Simulation summary

## ordered Ti0.5Hf0.5Ir (P4/mmm, no. 123)
LDA results
atomic volume: 15 Å^3/atom